DFT results

## rhombohedral SbI3 (space group R-3), interstitial I
HSE06 results
(+/-) defect level above the top of the valence band: 1.10 eV
(+/-) defect level below the bottom of the conduction band: 1.51 eV